DFT results

- fourth transition state in the aqueous cleavage of the Si-N bond of Si(NH2)2(OH)-NHSiH3 (a cluster model of silicon nitride) by F⁻ with NH4⁺, 3 further explicit waters, etchant at 1 mol/L, its parts already together, associative path; at this point: H transfer: B3LYP-D4/C-PCM Si-N distance (bond to the leaving group) 1.841 Å, magnitude of the imaginary frequency 964 cm-1
- the third transition state in the aqueous cleavage of the Si-N bond of Si(OSiH3)(NH2)2-NHSiH3 (a cluster model of silicon oxynitride) by OH⁻, 3 further explicit waters, etchant at 1 mol/L, associative path; at this point: Si-N breaks: B3LYP-D4/C-PCM Si-N distance (bond to the leaving group) 2.444 Å, magnitude of the imaginary frequency 130 cm-1
- fourth transition state in the aqueous cleavage of the Si-N bond of Si(NH2)(OH)2-N(SiH3)2 (a cluster model of silicon nitride) by HF, 3 further explicit waters, etchant at 1 mol/L, associative path; at this point: Si-N breaks: B3LYP-D4/C-PCM Si-N distance (bond to the leaving group) 2.328 Å, magnitude of the imaginary frequency 181 cm-1
- the first transition state in the aqueous cleavage of the Si-N bond of Si(NHSiH3)(OH)2-NHSiH3 (a cluster model of silicon nitride) by water, 3 further explicit waters, in pure water, associative path; at this point: Si-O forms and 2 H transfers: B3LYP-D4/C-PCM Si-N distance (bond to the leaving group) 1.776 Å, magnitude of the imaginary frequency 724 cm-1, Si-O distance (forming bond) 1.839 Å, angle between the forming bond and the bond to the leaving group 88 degrees
- the sixth transition state in the aqueous cleavage of the Si-N bond of Si(NH2)2F-N(SiH3)2 (a cluster model of silicon nitride) by H3PO4, 3 further explicit waters, etchant at 1 mol/L, associative path; at this point: Si-N breaks: B3LYP-D4/C-PCM Si-N distance (bond to the leaving group) 2.738 Å, magnitude of the imaginary frequency 54 cm-1
- third transition state in the aqueous cleavage of the Si-N bond of Si(OSiH3)(NH2)2-NHSiH3 (a cluster model of silicon oxynitride) by water, 3 further explicit waters, in pure water, associative path; at this point: H transfer: B3LYP-D4/C-PCM Si-N distance (bond to the leaving group) 2.021 Å, magnitude of the imaginary frequency 509 cm-1
- the first transition state in the aqueous cleavage of the Si-N bond of Si(NHSiH3)3-NH2 (a cluster model of silicon nitride) by HF with acetic acid, 3 further explicit waters, etchant at 1 mol/L, its parts already together, associative path; at this point: Si-F forms: B3LYP-D4/C-PCM Si-N distance (bond to the leaving group) 1.845 Å, magnitude of the imaginary frequency 119 cm-1, Si-F distance (forming bond) 2.203 Å, angle between the forming bond and the bond to the leaving group 78 degrees
- first TS in the aqueous-phase, NH₃-promoted hydrolysis of the Si-N bond of silicon nitride modeled as the cluster Si(NHSiH₃)₂(OH)-NHSiH₃, 3 further explicit waters, etchant at 1 mol/L, associative path; at this point: Si-O forms: B3LYP-D4/C-PCM Si-N distance (bond to the leaving group) 1.726 Å, magnitude of the imaginary frequency 93 cm-1, Si-O distance (forming bond) 2.359 Å, angle between the forming bond and the bond to the leaving group 83 degrees